{"compound": "Au4Ga3", "space_group": "I4/mmm", "system": "(101) surface, ending in Au over Ga, Au and Ga", "method": "DFT (r2SCAN)", "surface energy [J/m²]": 0.76}